1. monoclinic Bi1 Br1 Se2 Sn1 [#12]: HSE06 calculated bandgap 0.68 eV
2. orthorhombic Al1 Be1 Re3 Si4 [#44]: HSE06 calculated bandgap 0.43 eV
3. Li3Al [I4/mmm]: PBEsol calculated bandgap 0.00 eV
4. rhombohedral La1 O6 Sb1 Sn1 [#146]: an optimally tuned hybrid with spin-orbit coupling calculated bandgap 3.85 eV